DFT results

When Ge$_{C}$ in RbCrC$_{2}$O$_{6}$ (space group R$\bar{3}$, #148) (1 in 8) is calculated with GGA-PBEsol, the total spin moment per cell is 12 μ_B and the largest on-site spin moment is 2.567 μ_B.
We ran SG4 on the uranium molybdenum carbide UMoC$_{2}$ (space group Pnma, #62) and found that its electronic DOS in a window of about ±0.4 eV centered on the Fermi energy is 0.960 states/eV per atom.
When MgBe$_{3}$Po$_{4}$ (space group P$\bar{4}$3m, #215) is calculated with r²SCAN, the mean atomic volume is 28.1 A^3/atom.
We ran PET-MAD-S 1.6 (machine-learned potential) on Pb$_{Ti}$ (next to 6 N) in Ti$_{5}$Al$_{2}$CN$_{2}$ (space group R$\bar{3}$m, #166) (1 in 20) and found that its substitutional energy is 9.28 eV.
When InGa$_{2}$S$_{2}$Se (space group Cm, #8) is calculated with PET-OMat-S+D3(BJ) (machine-learned potential), the bulk elastic modulus is 25 GPa.
We ran r2SCAN+D3(BJ) on a freestanding sheet of Li$_{2}$HOCl (space group P4mm, #99) (5 layers) and found that its cleaving energy is 2.26 J m-2.
We ran GGA-PBEsol on NaScTiSnO6 (space group R3) and found that its mean atomic volume is 11.5 A^3/atom.
When the ruthenium iridium sulfide RuIr$_{3}$S$_{8}$ (space group R$\bar{3}$, #148) is calculated with MACE-MPA-0 (machine-learned potential), the E$_{form}$ is -0.41 eV/atom.
When SrMnBi$_{2}$ intermetallic (space group C2, #5) is calculated with PBEsol+DMFT, the largest lasting magnetic moment of any d shell in the paramagnetic regime is 4.650 μ_B and the maximum short-time (τ = 0) d-shell moment is 4.691 μ_B.
When Rb$_{2}$CuAgZn$_{2}$S$_{4}$ (space group C2/m, #12) is calculated with HSE, the calculated band gap E$_{g}$ is 3.14 eV.
When Co substituting for Hg in HgTe (space group P3221) (1 in 12) is calculated with PBEsol+DMFT, the largest lasting magnetic moment of any d shell in the paramagnetic regime is 2.883 μ_B and the maximum short-time (τ = 0) d-shell moment is 2.917 μ_B.
We ran HSE on Ga6Al4P8SbAs (space group Pm) and found that its calculated band gap E$_{g}$ is 1.16 eV.